Q: What does HSE06 on r²SCAN+rVV10 geometries give for tetragonal P42/nmc HfO2 with Mg substituting 6.25% of the cation sites and charge-compensating vacancies on 3.12% of the O sites (epitaxially strained to the (111) plane of the polar phase at 0% biaxial strain, in its own lowest-energy orientation, single Hf30Mg2O62 SQS) (remark: the same calculation in r2SCAN+rVV10 missed its lab check; the tetragonal cell is distorted, and is tetragonal only on average)?
A: The ΔE relative to the polar Pca2_1 film is 17.1 meV per formula unit.

Task: estimate the HSE06 on r²SCAN+rVV10 geometries result for tetragonal P42/nmc HfO2 with Ti substituting 6.25% of the cations (epitaxially strained to the (001) plane of the polar phase at 0% biaxial strain, in its own lowest-energy orientation, single Hf30Ti2O64 SQS) (remark: the same calculation in r2SCAN+rVV10 missed its lab check; the tetragonal cell is distorted, and is tetragonal only on average).
Answer: ΔE relative to the polar Pca2_1 film 48.4 meV per formula unit

Task: estimate the PBEsol result for Hf0.5Zr0.5O2 (polar orthorhombic Pca2₁) doped with Sr on 6.25% of the cation sublattice and charge-balanced by vacancies on 3.12% of O sites (epitaxially strained to the (111) plane of the polar phase at 0% biaxial strain, in its own lowest-energy orientation, single Hf15Zr15Sr2O62 SQS) (remark: not checked against measurements).
Answer: ΔE relative to the polar Pca2_1 film 0.0 meV per formula unit

Q: What does LDA give for ZrO2 (polar orthorhombic Pca2₁) doped with Zn on 3.12% of the cation sublattice and charge-balanced by vacancies on 1.56% of O sites (epitaxially strained to the (111) plane of the polar phase at +2% biaxial strain, in its own lowest-energy orientation, single Zr31ZnO63 SQS) (remark: not checked against measurements)?
A: The ΔE relative to the polar Pca2_1 film is 0.0 meV per formula unit.